Computed values

| Crystal | Symmetry | Case | experimental value | Method | Remark | Surface energy [J/m²] |
|---|---|---|---|---|---|---|
| NiAs-type CrSb (10-10) surface | - | 3.4 Å film | - | r²SCAN+rVV10 | doubtful: it includes the strain energy of another functional's geometry | 1.1 |
| Nb2Ta2HfC5 (010) surface | #44 | 4.5 Å film | - | PET-OMAD-S (machine-learned potential) | - | 1.8 |
| SnZnO3 (100) surface | #12 | 19.0 Å film | - | rigid-ion Morse (force field) | - | 1.0 |
| MnP-type PdSi (100) surface | #62 | 13.9 Å film | - | DFT (r2SCAN) | - | 1.7 |
| AlGa3P3As (010) surface | #8 | 3.9 Å film | - | DFT (PBE) | - | 0.6 |
| In2Na (10-11) surface | #191 | 13.8 Å film | - | DFT (PBE) | - | 0.3 |
| α-quartz GeO2 (0001) surface | #154 | 5.8 Å film | - | DFT (LDA) | doubtful: it includes the strain energy of another functional's geometry | 1.9 |
| PdNiSi (110) surface | #216 | 7.8 Å film | - | PET-OMat-S (machine-learned potential) | - | 1.3 |
| Cu2Ni (110) surface | #12 | 7.4 Å film | - | DFT (PBE) | - | 1.8 |
| InB3P2Sb2 | R3m | (11-20) surface, 3.7 Å film | - | PET-OMat-S (machine-learned potential) | - | 0.5 |
| hexagonal GaN (10-10) surface | - | 8.3 Å film | - | vdW-DF-cx | doubtful: it includes the strain energy of another functional's geometry | 2.0 |
| Ru | Fm-3m | (001) surface, 3.8 Å film | - | DFT (PBEsol) | - | 3.4 |
| Au (111) surface | #229 | 3.7 Å film | Au (Fm-3m): mean surface energy 1.4 J/m² (solid-vapor) | PET-OMat-S (machine-learned potential) | - | 1.0 |
| rock-salt LiBr (001) surface | - | 8.3 Å film | - | DFT (r2SCAN) | - | 0.2 |
| PbPd2Lu2 (100) surface | #127 | 7.7 Å film | - | DFT (PBEsol) | - | 1.3 |
| NbVC2 (11-20) surface | #187 | 7.3 Å film | - | DFT (PBEsol) | - | 2.6 |